The reaction [C4H9O3P]H* + Ru(EtCp)(dmpd) → [C4H9O3P]Ru(EtCp)* + Hdmpd (Ru(EtCp)(dmpd) = (2,4-dimethylpentadienyl)(ethylcyclopentadienyl)ruthenium) at a full inhibitor layer of butylphosphonic acid (bound by BuPO3H2 + OH* → PC4H10O3* + H2O; 3.4 per nm²) on amorphous SiO2 with 4.1 OH per nm² (1.45 nm² cell, gas at 10 Pa) was studied in transition-state theory on optB88-vdW//r²SCAN+rVV10 (remark: not checked against measurements; a higher saddle may lie on the way; an unconfirmed saddle; one patch of a glass that a learned potential made; the separated products may be too high; the slab has a lower form; with estimated vibrations), where its log10 of the net rate per site in s⁻¹ at 250 °C, for this reaction in the absence of competing ones equals -5.9 and its log10 of the net rate per site in s⁻¹ at 350 °C, for this reaction in the absence of competing ones equals -5.0.
Within transition-state theory on ωB97M-V//r²SCAN+rVV10, the reaction Si-H* + SiCl4 → Si-Cl* + SiHCl3 on H-covered Si0.5Ge0.5(100)-(2×1) in which both atoms of every dimer carry one H each (1.22 nm² periodic slab, gas held at 10 Pa) (remark: r2SCAN+rVV10 missed its lab check on sticking probabilities; one random arrangement of the alloy; with estimated vibrations) is found to have a log10 of the net rate per site in s⁻¹ at 150 °C, for this reaction in the absence of competing ones of -16.3, a log10 of the net rate per site in s⁻¹ at 250 °C, for this reaction in the absence of competing ones of -13.1, a log10 of the net rate per site in s⁻¹ at 350 °C, for this reaction in the absence of competing ones of -10.9 and a log10 of the net rate per site in s⁻¹ at 450 °C, for this reaction in the absence of competing ones of -9.3.
Within transition-state theory on optB88-vdW//r²SCAN+rVV10, the reaction C8H17S* → C8H16 + SH* at a full inhibitor layer of 1-octanethiol (bound by OctSH → C8H17S* + ½ H2; 5.7 per nm²) on clean Ru(0001) surface (in-plane cell area 1.57 nm²) (remark: r2SCAN+rVV10 missed its lab check on layers' densities and losses; the loss may only thin the layer; with estimated vibrations) is found to have a log10 of the net rate per site in s⁻¹ at 150 °C, for this reaction in the absence of competing ones of -12.5, a log10 of the net rate per site in s⁻¹ at 250 °C, for this reaction in the absence of competing ones of -6.6, a log10 of the net rate per site in s⁻¹ at 350 °C, for this reaction in the absence of competing ones of -2.7 and a log10 of the net rate per site in s⁻¹ at 450 °C, for this reaction in the absence of competing ones of 0.2.
The reaction [C2H5O]* + Ru(EtCp)2 → EtCp* + [C2H5O]Ru(EtCp) (Ru(EtCp)2 = bis(ethylcyclopentadienyl)ruthenium) at a full inhibitor layer of ethanol (bound by EtOH + OH* → C2H5O* + H2O; 3.4 per nm²), less one molecule per cell, on amorphous MoO3 with 4.1 OH/nm² (model of the native oxide on Mo) (1.46 nm² periodic slab, gas held at 10 Pa) was studied in transition-state theory on rev-vdW-DF2//r²SCAN+rVV10 (remark: not checked against measurements; no saddle was found; one patch of a glass that a learned potential made; the adsorbed precursor is ionized, so this holds only at about one per cell; the products lie above the transition state; with estimated vibrations), where its log10 of the net rate per site in s⁻¹ at 150 °C, for this reaction in the absence of competing ones equals -22.4, its log10 of the net rate per site in s⁻¹ at 250 °C, for this reaction in the absence of competing ones equals -17.4 and its log10 of the net rate per site in s⁻¹ at 350 °C, for this reaction in the absence of competing ones equals -14.1.
Within transition-state theory on rev-vdW-DF2//r²SCAN+rVV10, the reaction [C5H4N]* + Ru(tmm)(CO)3 → [C5H4N]Ru(tmm)(CO)2* + CO (Ru(tmm)(CO)3 = tricarbonyl(trimethylenemethane)ruthenium) at a full inhibitor layer of pyridine (bound by pyridine → C5H4N* + ½ H2; 4.7 per nm²) on clean Cu(111) surface (1.48 nm² periodic slab, gas held at 10 Pa) (remark: not checked against measurements; from a constrained structure, not a true saddle; the final products' energy is unknown; with estimated vibrations) is found to have a log10 of the net rate per site in s⁻¹ at 150 °C, for this reaction in the absence of competing ones of -35.2, a log10 of the net rate per site in s⁻¹ at 250 °C, for this reaction in the absence of competing ones of -28.7 and a log10 of the net rate per site in s⁻¹ at 350 °C, for this reaction in the absence of competing ones of -24.2.
Within transition-state theory on r²SCAN+rVV10, the reaction Hf(NMe2)4 → C8H23HfN4* + H* (by C-H scission, on the surface's metal atoms; Hf(NMe2)4 = tetrakis(dimethylamido)hafnium) at a full inhibitor layer of butanethiol (bound by BuSH → C4H9S* + ½ H2; 5.3 per nm²) on (2×1)-O/W(110) with 1/2 ML of O at 3-fold sites (1.70 nm² periodic slab, gas held at 10 Pa) (remark: not checked against measurements; from a constrained structure, not a true saddle; the final products' energy is unknown; with estimated vibrations) is found to have a log10 of the net rate per site in s⁻¹ at 150 °C, for this reaction in the absence of competing ones of -46.1, a log10 of the net rate per site in s⁻¹ at 250 °C, for this reaction in the absence of competing ones of -38.7 and a log10 of the net rate per site in s⁻¹ at 350 °C, for this reaction in the absence of competing ones of -33.6.
The reaction O-H* + Hf(NEtMe)4 → O-Hf(NEtMe)3* + HNEtMe (Hf(NEtMe)4 = tetrakis(ethylmethylamido)hafnium) on hydroxylated monoclinic HfO2(-111), with 2.3 terminal OH and 2.3 bridging OH per nm² (1.31 nm² cell, gas at 10 Pa) was studied in transition-state theory on rev-vdW-DF2//r²SCAN+rVV10 (remark: this method missed its lab check on sticking probabilities), where its log10 of the net rate per site in s⁻¹ at 150 °C, for this reaction in the absence of competing ones equals 4.1, its log10 of the net rate per site in s⁻¹ at 250 °C, for this reaction in the absence of competing ones equals 4.0, its log10 of the net rate per site in s⁻¹ at 350 °C, for this reaction in the absence of competing ones equals 2.8 and its log10 of the net rate per site in s⁻¹ at 450 °C, for this reaction in the absence of competing ones equals 1.2.
The reaction [C11H19O2]* + Mo(CO)6 → [C11H19O2]Mo(CO)5* + CO at a full inhibitor layer of 2,2,6,6-tetramethyl-3,5-heptanedione (enol) (bound by Hthd → C11H19O2* + ½ H2; 1.7 per nm²) on clean TiN(100) (1.78 nm² periodic slab, gas held at 10 Pa) was studied in transition-state theory on r²SCAN+rVV10 (remark: not checked against measurements; from a constrained structure, not a true saddle; its electronic state is in doubt; with estimated vibrations), where its log10 of the net rate per site in s⁻¹ at 150 °C, for this reaction in the absence of competing ones equals -22.1, its log10 of the net rate per site in s⁻¹ at 250 °C, for this reaction in the absence of competing ones equals -18.3 and its log10 of the net rate per site in s⁻¹ at 350 °C, for this reaction in the absence of competing ones equals -15.6.
The reaction O-[C10H23Si]* + MoO2Cl2 → O-MoOCl2(O[C10H23Si])* at a full inhibitor layer of (dimethylamino)dimethyl(octyl)silane (bound by SiMe2(nOct)(NMe2) + H* → SiC10H23* + C2H7N; 2.7 per nm²), less one molecule per cell, on amorphous Al2O3 with 7.2 OH per nm² (1.11 nm² cell, gas at 10 Pa) was studied in transition-state theory on optB88-vdW//r²SCAN+rVV10 (remark: not checked against measurements; one patch of a glass that a learned potential made; the product can fall back, so it assumes a further step that takes 1 s; the slab has a lower form; with estimated vibrations), where its log10 of the net rate per site in s⁻¹ at 250 °C, for this reaction in the absence of competing ones equals -7.2, its log10 of the net rate per site in s⁻¹ at 400 °C, for this reaction in the absence of competing ones equals -8.9 and its log10 of the net rate per site in s⁻¹ at 550 °C, for this reaction in the absence of competing ones equals -10.1.
Within transition-state theory on rev-vdW-DF2//r²SCAN+rVV10, the reaction [C5H7O2]* + Ru(C6H6)(chd) → [C5H7O2]Ru(C6H6)* + chd (Ru(C6H6)(chd) = (benzene)(1,3-cyclohexadiene)ruthenium) at a full inhibitor layer of acetylacetone (enol) (bound by Hacac + NH2* → C5H7O2* + NH3; 3.4 per nm²) on amorphous Si3N4 surface with 4.3 NH2 nm⁻² and 4.3 NH nm⁻² (1.16 nm² periodic slab, gas held at 10 Pa) (remark: not checked against measurements; from a constrained structure, not a true saddle; its edge-sharing tetrahedra may be unusually reactive; one patch of a glass that a learned potential made; the products lie above the transition state; the slab has a lower form; with estimated vibrations) is found to have a log10 of the net rate per site in s⁻¹ at 150 °C, for this reaction in the absence of competing ones of -28.8, a log10 of the net rate per site in s⁻¹ at 250 °C, for this reaction in the absence of competing ones of -22.7 and a log10 of the net rate per site in s⁻¹ at 350 °C, for this reaction in the absence of competing ones of -18.8.
Within transition-state theory on optB88-vdW//r²SCAN+rVV10, the reaction Hf(NEtMe)4 → Hf(NEtMe)3* + NEtMe* (with further changes of bonds; Hf(NEtMe)4 = tetrakis(ethylmethylamido)hafnium) on hydroxylated (0001) surface of wurtzite ZnO with 5.6 bridging OH groups per nm² (1.08 nm² periodic slab, gas held at 10 Pa) (remark: r2SCAN+rVV10 missed its lab check on sticking probabilities; crowded by its periodic images; includes a rearrangement of the surface; other bonds change too; the polar slab has an unscreened field) is found to have a log10 of the net rate per site in s⁻¹ at 150 °C, for this reaction in the absence of competing ones of 4.1, a log10 of the net rate per site in s⁻¹ at 250 °C, for this reaction in the absence of competing ones of 4.0, a log10 of the net rate per site in s⁻¹ at 350 °C, for this reaction in the absence of competing ones of 4.0 and a log10 of the net rate per site in s⁻¹ at 450 °C, for this reaction in the absence of competing ones of 3.9.
The reaction Si-H* + MoOCl4 → Si-(MoOCl4·H)* on H/Si(110) (1 H on each first-layer Si) (1.25 nm² periodic slab, gas held at 10 Pa) was studied in transition-state theory on optB88-vdW//r²SCAN+rVV10 (remark: r2SCAN+rVV10 missed its lab check on sticking probabilities; an electron probably moves on adsorption; the path was followed in a higher electronic state; the product can fall back, so it assumes a further step that takes 1 s; with estimated vibrations), where its log10 of the net rate per site in s⁻¹ at 150 °C, for this reaction in the absence of competing ones equals -7.1, its log10 of the net rate per site in s⁻¹ at 250 °C, for this reaction in the absence of competing ones equals -7.8, its log10 of the net rate per site in s⁻¹ at 350 °C, for this reaction in the absence of competing ones equals -8.3 and its log10 of the net rate per site in s⁻¹ at 450 °C, for this reaction in the absence of competing ones equals -8.6.
Within transition-state theory on rev-vdW-DF2//r²SCAN+rVV10, the reaction MoO2Cl2 → MoO2Cl* + Cl* on W-terminated WC(0001), bare (0.88 nm² periodic slab, gas held at 10 Pa) (remark: this method missed its lab check on sticking probabilities; a bond of the adsorbed molecule is much longer than in the gas; a lower, reacted state exists; a structure isn't fully relaxed; an upper limit; no saddle was found) is found to have a log10 of the net rate per site in s⁻¹ at 150 °C, for this reaction in the absence of competing ones of 4.3, a log10 of the net rate per site in s⁻¹ at 250 °C, for this reaction in the absence of competing ones of 4.2, a log10 of the net rate per site in s⁻¹ at 350 °C, for this reaction in the absence of competing ones of 4.2 and a log10 of the net rate per site in s⁻¹ at 450 °C, for this reaction in the absence of competing ones of 4.1.
The reaction Ru(tmm)(CO)3 → Ru(tmm)(CO)2* + CO (Ru(tmm)(CO)3 = tricarbonyl(trimethylenemethane)ruthenium) at a full inhibitor layer of ethanol (bound by EtOH + OH* → C2H5O* + H2O; 5.7 per nm²) on native cobalt oxide, modelled as wurtzite CoO(0001) with 5.7 bridging OH/nm² (1.40 nm² periodic slab, gas held at 10 Pa) was studied in transition-state theory on optB88-vdW//r²SCAN+rVV10 (remark: not checked against measurements; from a constrained structure, not a true saddle; the final products' energy is unknown; the inhibitors move aside, over an unknown barrier; this method nearly closes the oxide's gap; with estimated vibrations), where its log10 of the net rate per site in s⁻¹ at 150 °C, for this reaction in the absence of competing ones equals -43.0, its log10 of the net rate per site in s⁻¹ at 250 °C, for this reaction in the absence of competing ones equals -34.9 and its log10 of the net rate per site in s⁻¹ at 350 °C, for this reaction in the absence of competing ones equals -29.4.
The reaction O-H* + hexyne → O-(hexyne·H)* (hexyne = 3-hexyne) on disordered RuO2 layer on Ru(0001), with 3.8 OH per nm² (a model of ruthenium's native oxide) (1.57 nm² cell, gas at 10 Pa) was studied in transition-state theory on rev-vdW-DF2//r²SCAN+rVV10 (remark: this method missed its lab check on sticking probabilities; a structure isn't fully relaxed; its electronic state is in doubt; one patch of a glass that a learned potential made; other bonds change too; the path was followed in a higher electronic state; the product can fall back, so it assumes a further step that takes 1 s; with estimated vibrations), where its log10 of the net rate per site in s⁻¹ at 150 °C, for this reaction in the absence of competing ones equals -6.3, its log10 of the net rate per site in s⁻¹ at 250 °C, for this reaction in the absence of competing ones equals -5.3, its log10 of the net rate per site in s⁻¹ at 350 °C, for this reaction in the absence of competing ones equals -4.7 and its log10 of the net rate per site in s⁻¹ at 450 °C, for this reaction in the absence of competing ones equals -5.8.
Within transition-state theory on HSE06-D3(BJ)//r²SCAN+rVV10, the reaction [C2H3O2]* + HfCl4 → Cl* + [C2H3O2]HfCl3* at a full inhibitor layer of acetic acid (bound by AcOH + OH* → C2H3O2* + H2O; 4.5 per nm²), less one molecule per cell, on hydroxylated monoclinic ZrO2 (-111) surface with a bridging OH density of 4.5 nm⁻² (1.33 nm² periodic slab, gas held at 10 Pa) (remark: not checked against measurements; a higher saddle may lie on the way; an unconfirmed saddle; in the adsorbed product the ligand only bridges to the surface; the product can fall back, so it assumes a further step that takes 1 s; with estimated vibrations) is found to have a log10 of the net rate per site in s⁻¹ at 150 °C, for this reaction in the absence of competing ones of 3.8, a log10 of the net rate per site in s⁻¹ at 250 °C, for this reaction in the absence of competing ones of 3.3 and a log10 of the net rate per site in s⁻¹ at 350 °C, for this reaction in the absence of competing ones of 2.8.